DFT results

| formula | space group | case | theory | remark | electronic permittivity with the gap widened to HSE06's | static permittivity with the gap widened to HSE06's |
|---|---|---|---|---|---|---|
| AgCu2TaTe4 | P-42m | carriers: holes | PBEsol, with the gap widened to HSE06's | - | 7.9 | 8.4 |
| ordered In0.25Ga0.75Se | P3m1, trigonal | carriers: holes | PBEsol, with the gap widened to HSE06's | - | 6.7 | 9.0 |
| cubic hafnium(IV) nitride | I-43d, cubic | carriers: electrons | PBEsol, with the gap widened to HSE06's | - | 9.5 | 39.0 |
| gallium(II) sulfide | R3m, rhombohedral | carriers: electrons | PBEsol, with the gap widened to HSE06's | - | 6.1 | 8.3 |
| InGa3N4 | P63mc | - | PBEsol, with the gap widened to HSE06's | - | 5.7 | 10.7 |
| orthorhombic BiSbSe3 | Pnma, orthorhombic | carriers: electrons | PBEsol, with the gap widened to HSE06's | - | 15.6 | 66.1 |
| pyrite-type germania | - | carriers: electrons | PBEsol, with the gap widened to HSE06's | - | 4.8 | 19.7 |
| 2H-SiC | P63mc | carriers: electrons | PBEsol, with the gap widened to HSE06's | - | 6.4 | 9.8 |
| GeS2 | I-42d | carriers: electrons | PBEsol, with the gap widened to HSE06's | - | 5.1 | 8.2 |
| chalcopyrite copper gallium telluride | - | carriers: holes | PBEsol, with the gap widened to HSE06's | - | 10.0 | 11.6 |
| aluminum monotelluride | R-3m, rhombohedral | carriers: electrons | PBEsol, with the gap widened to HSE06's | - | 7.2 | 8.8 |
| ordered In0.5Al0.5Sb | I-42d, tetragonal | carriers: holes | PBEsol, with the gap widened to HSE06's | - | 11.6 | 13.3 |
| Ga2ZnGeAs4 | I-42m, tetragonal | carriers: both | PBEsol, with the gap widened to HSE06's | - | 11.2 | 12.8 |
| wurtzite silver(I) iodide | - | - | PBEsol, with the gap widened to HSE06's | - | 4.5 | 6.5 |
| silicon phosphide | P4_2/m, tetragonal | carriers: holes | PBEsol, with the gap widened to HSE06's | - | 7.3 | 8.2 |
| TbTlTe2 | R-3m, rhombohedral | - | PBEsol, with the gap widened to HSE06's | 4f levels left out | 9.3 | 23.7 |